DFT results

Crystal & Symmetry & System & Theory & Remark & Result \\
\hline
monoclinic (P21/c) HfO2 with Ca on 3.12% of the cation sites and compensating vacancies on 1.56% of the O sites & - & stress-free, one quasi-random Hf31CaO63 cell & HSE06 on r2SCAN+rVV10 geometries & not checked against measurements & energy relative to the polar Pca21 phase -64.5 meV per formula unit \\
one Zn atom on an ideal, vacancy-free hexagonal bilayer SiO2 film (free-standing) & - & transition state for permeation through the layer & r2SCAN+rVV10 & - & deformation energy of the sheet 0.14 eV \\
HBr-adsorbed a-HfO2 (0.8 HBr/nm², initially bare surface) & - & cell area 1.20 nm² & r2SCAN+rVV10 & one patch of a glass that a learned potential made & shift of the vacuum level from the unmodified surface (against the potential deep in the slab) 0.13 eV \\
short-circuited Pt(111)/wurtzite Al0.67Sc0.33N(0001)/Pt(111) capacitor & - & 8 cation planes thick, ordered alloy with zigzag chains of the rarer cation, fcc Pt strained to fit the film, abrupt single-domain model, with 1/3 N removed and 1/3 O added for each outermost cation at its top interface, polarized toward the top interface & PBEsol with a finer k-mesh on r2SCAN+rVV10 geometries & the same calculation in HSE06 missed its lab check & electron barrier (interface that the polarization points away from) 1.48 eV; electron barrier (interface that the polarization points toward) 1.18 eV; hole barrier (interface that the polarization points away from) 1.26 eV; hole barrier (interface that the polarization points toward) 1.55 eV \\
Hf(NEtMe)4 adsorbed on Ru(0001), with a full layer of H in fcc hollows & - & coverage 0.63 per nm², reacted: HfC12H33N4 (with H from the surface, unbound) & r2SCAN+rVV10 & not checked against measurements; other products may be lower & reactive adsorption energy from the gas (negative if exothermic) -1.58 eV \\
InGaZnO4 & P2/m & F on O's site next to interstitial F, with its cations ordered, in its lowest form at each charge & hybrid DFT (HSE06) & the supercell may bias an open shell's anisotropy; its two charges lie on unlike sites or axes; not checked against measurements & transition level above the valence band top at a hydrostatic volume change of -1.5% (+1/0) 0.476 eV; transition level above the valence band top at a hydrostatic volume change of +1.5% (+1/0) 0.551 eV; transition level above the valence band top at -2% biaxial strain in the (001) plane (+1/0) 0.640 eV; transition level above the valence band top at +2% biaxial strain in the (001) plane (+1/0) 0.392 eV; transition level above the valence band top at -1% strain under uniaxial stress along [100] (+1/0) 0.531 eV; transition level above the valence band top at +1% strain under uniaxial stress along [100] (+1/0) 0.498 eV \\
cubic MgO & Fm-3m & F–N defect pair (F_O–N_O), ground-state configuration in each charge state & hybrid DFT (HSE06) & the pair may not be bound; the supercell may bias an open shell's anisotropy; not checked against measurements & slope of the formation energy with tensile biaxial strain in the (001) plane (charge +2, Fermi level at the valence band top, minimum over orientations) -118 meV/%; slope of the formation energy with tensile biaxial strain in the (001) plane (charge +2, Fermi level at the valence band top, maximum over orientations) -97 meV/%; slope of the formation energy with tensile strain under uniaxial stress along [110] (charge +2, Fermi level at the valence band top, minimum over orientations) -72 meV/%; slope of the formation energy with tensile strain under uniaxial stress along [110] (charge +2, Fermi level at the valence band top, maximum over orientations) -20 meV/% \\
the reaction TiF4* + AlH2* → AlH2F* + TiF3* on Al-terminated γ-TiAl(110) & - & - & harmonic transition-state theory on RPBE//rev-vdW-DF2 & - & log10 of the forward rate constant in s⁻¹ (200 °C, per site at unit coverages) 6.3; log10 of the forward rate constant in s⁻¹ (300 °C, per site at unit coverages) 7.5; log10 of the forward rate constant in s⁻¹ (400 °C, per site at unit coverages) 8.3 \\
Al occupying Ni sites at the coincidence-lattice interface of NiAl(110) against Ta-terminated TaN(0001) (WC structure) & - & Γ = 1/1.51 nm⁻² (antisite atoms), 13:20 surface-cell registry, azimuthal rotation 16.1°, TaN strained 1.5% and -0.6% & DFT (r2SCAN) & this method missed its lab check; an idealized interface, with no sites tried inside the TaN; the host has moments that may be an artifact; the conductor would break within itself first & Rice-Wang change in the work of separation per antisite atom (negative if embrittling) (antisite atom on the TaN fracture surface) -0.06 eV; change in the work of separation per area (antisite atom on the TaN fracture surface) -0.01 J/m² \\
methylated amorphous SiO2 (a model of SiOCH), with 2.8 Si-CH3 and 1.4 OH per nm² & - & reaction [C4H7O2]* + Ru(EtCp)2 → EtCp* + [C4H7O2]Ru(EtCp) (Ru(EtCp)2 = bis(ethylcyclopentadienyl)ruthenium) at a full inhibitor layer of butanoic acid (bound by nPrCOOH + OH* → C4H7O2* + H2O; 0.7 per nm²), 1.45 nm² cell, gas at 10 Pa & transition-state theory on r2SCAN+rVV10 & not checked against measurements; a higher saddle may lie on the way; from a constrained structure, not a true saddle; one patch of a glass that a learned potential made; the slab may have a lower form; with estimated vibrations & log10 of the prefactor of the reaction from the adsorbed state in s⁻¹ (250 °C) 13.2; log10 of the rate constant of the reaction from the adsorbed state in s⁻¹ (250 °C) -15.1 \\
gaseous HfCl4(OMe2)⁺ & - & doublet, cation of: tetrachloro(dimethyl ether)hafnium & ωB97X-D3(BJ) & - & largest Cl-Hf-O angle 148 degrees \\
CH2N(CH2)CHC adsorbed at the Ni-terminated (100) face of δ-Ni2Si, with axes b < a < c & - & - & RPBE//rev-vdW-DF2 & the same calculation in rev-vdW-DF2 missed its lab check & formation energy (against CH4(g), NH3(g) and H2(g)) 7.27 eV \\
isolated neutral B–Pb diatomic system & - & lowest-energy electronic solution found, vs. two non-interacting atoms & scalar-relativistic LDA & not checked against measurements & interaction energy (0.5 Å apart) 688.5 eV; interaction energy (0.6 Å apart) 394.6 eV; interaction energy (0.7 Å apart) 231.5 eV \\
N occupying the oxygen site in amorphous 3:2:1 In-Ga-Zn oxide & - & O site originally coordinated by two Ga at 1.98 and 2.11 Å and two In at 2.12 and 2.19 Å & DFT (r2SCAN) & a learned potential made the glass; not checked against measurements, and a related check on crystals missed; a single hole may be bound too weakly; one site in one model & effective correlation energy U 0.38 eV \\
C_S in free-standing monolayer 1T-PtS2 & - & - & r2SCAN+rVV10+SOC & such values missed their lab check & transition level above valence band (+1/0) -0.26 eV; transition level below conduction band (+1/0) 2.28 eV; transition level relative to the vacuum level (+1/0) -6.86 eV; transition level above valence band (0/-1) 1.92 eV; transition level below conduction band (0/-1) 0.10 eV; transition level relative to the vacuum level (0/-1) -4.68 eV \\
gas-phase ligand-exchange reaction MoCl4 + SiH3N(CH3)2 → Mo(N(CH3)2)Cl3 + SiH3Cl & - & - & ωB97X-D3(BJ) & - & Mo-Cl distance (reacting bond in the first reactant) 2.22 Å; Mo-Cl Mayer bond order (reacting bond in the first reactant) 1.12; Hirshfeld charge on the Mo in the first reactant 0.61 e; Si-N distance (reacting bond in the second reactant) 1.72 Å; Si-N Mayer bond order (reacting bond in the second reactant) 1.11; Hirshfeld charge on the Si in the second reactant 0.34 e \\
Sr-doped polar orthorhombic ZrO2 (Pca2₁) with Sr on 6.25% of cation sites and charge-compensating vacancies on 3.12% of O sites & - & film orientation (111), biaxial strain -2%, alloy model: one Zr30Sr2O62 SQS, domain state: single, tensor axes: 1 = long axis, 3 = P direction from the fluorite reference & DFT (LDA) & not checked against measurements; the polar phase is strongly distorted & piezoelectric constant e31 0.11 C/m²; piezoelectric constant e32 -1.59 C/m²; piezoelectric constant e15 0.07 C/m²; piezoelectric constant e24 0.82 C/m² \\
wurtzite GaN with Be on 16.7% of the cation sites and Si on 16.7% of the cation sites & - & stress-free, one quasi-random Ga32Be8Si8N48 cell & r2SCAN+rVV10 & not checked against measurements & lattice constant a 3.084 Å; lattice constant c 5.013 Å \\
elementary step CH3NC(CH3)NCH2* → CH3CNCH2* + CH3N* on NiSi(111) with mixed Ni/Si termination & - & - & harmonic transition-state theory on rev-vdW-DF2 & this method missed its lab check on barriers; the surface itself rearranges & log10 of the forward rate constant in s⁻¹ (200 °C) 1.2; log10 of the forward rate constant in s⁻¹ (300 °C) 3.2; log10 of the forward rate constant in s⁻¹ (400 °C) 4.6; log10 of the backward rate constant in s⁻¹ (300 °C, per site at unit coverages) 0.2; log10 of the reaction probability per collision from the gas (300 °C) 0.0 \\
TiO2/ZrO2 superlattice (rutile phase, (100) stacking) & - & 3 and 1 cation planes in turn, stress-free, space group P2, the ideal rutile cell's axes, single domain at 0 K and fixed strain & DFT (PBEsol) & the same calculation in r2SCAN+rVV10 missed its lab check; the cell is polar, so this may be a frozen ferroelectric's response; undoped rutile TiO2 comes out much too soft & permittivity between fields of ±1 MV/cm (normal to the layers) 71.3; polarization induced by 1 MV/cm (normal to the layers) 6.22 μC/cm²; energy density stored at 1 MV/cm (normal to the layers) 3.10 J/cm³ \\
non-crystalline Al2O3 with 7.2 surface OH groups per square nanometer & - & reaction [C5H9O2]* + MoCl5 → Cl* + [C5H9O2]MoCl4 at a full inhibitor layer of pivalic acid (bound by tBuCOOH + OH* → C5H9O2* + H2O; 3.6 per nm²), less one molecule per cell,, 1.11 nm² surface unit cell, gas-phase pressure of 10 Pa & transition-state theory on rev-vdW-DF2//r2SCAN+rVV10 & not checked against measurements; from a constrained structure, not a true saddle; one patch of a glass that a learned potential made; the slab has a lower form; with estimated vibrations & log10 of the net rate per site in s⁻¹, ignoring competing reactions (250 °C) -7.6; log10 of the net rate per site in s⁻¹, ignoring competing reactions (400 °C) -6.4; log10 of the net rate per site in s⁻¹, ignoring competing reactions (550 °C) -5.7 \\
aqueous HO2⁻ etch step that breaks the Si-O bond of the SiO2 model cluster Si(OH)2F-OSiH3 but not the etchant's O-O bond & - & plus 3 explicit H2O, etchant conc. 1 M, proceeding associatively & ωB97M-V/SMD//B3LYP-D4 & this method missed its lab check & gas-phase electronic part of the Gibbs energy barrier at 25 °C 61.9 kJ/mol; continuum solvation part of the Gibbs energy barrier at 25 °C -2.1 kJ/mol; zero-point part of the Gibbs energy barrier at 25 °C -2.4 kJ/mol; thermal enthalpy part of the Gibbs energy barrier at 25 °C -4.7 kJ/mol; entropic (-TΔS) part of the Gibbs energy barrier at 25 °C 13.4 kJ/mol \\
interstitial F in a stack of amorphous HfO2 sandwiched between Ti3AlC(001) electrodes & - & separation of 1.7 Å from the electrode's top atomic plane facing interface 1, areal concentration 7.2×10¹³ cm⁻² & hybrid DFT (HSE06) & one site in one model; includes a false magnetism of the electrode; far spins add noise; not checked against measurements & formation energy at the electrode's Fermi level (against F2 molecules) -4.33 eV \\
N adsorbed on clean Ge(100)-p(2×2) with tilted dimers, 1.6 atoms/nm² & - & reaction 1/2 N2(g) → N(surface), cell area 1.28 nm² & RPBE//r2SCAN+rVV10 & r2SCAN+rVV10 missed its lab check on metals; a rebuilt layer, which a real surface needn't reach & mean reaction energy (from zero up to this coverage) 0.59 eV \\